Calculated properties

We ran r2SCAN on Mg5ZnO6 (space group P4/mmm) (at 3 GPa) and found that its relative change in volume ΔV/V0 is -1.649 %. We ran r2SCAN on K2CdSnS4 (space group I-42m) (at 3 GPa) and found that its relative change in volume ΔV/V0 is -8.783 %. When HfTe (space group P-6m2) (at 8 GPa) is calculated with r2SCAN, the relative change in volume ΔV/V0 is -6.447 %. We ran r2SCAN on TiSiC2 (space group P-4m2) (at 3 GPa) and found that its relative change in volume ΔV/V0 is -1.510 %. We ran r2SCAN on Cd4Zn2Se5Te (space group P3m1) (under an applied pressure of 0.5 GPa) and found that its relative change in volume ΔV/V0 is -0.936 %. When ScTiP2 (space group R-3m) (at 10 GPa) is calculated with r2SCAN, the relative change in volume ΔV/V0 is -6.934 %. We ran r2SCAN on lanthanum indate (space group P63/mmc) (under an applied pressure of 8 GPa) and found that its relative change in volume ΔV/V0 is -4.954 %. We ran r2SCAN on lithium orthoniobate (space group I4/mmm) (under an applied pressure of 4.5 GPa) and found that its relative change in volume ΔV/V0 is -3.786 %.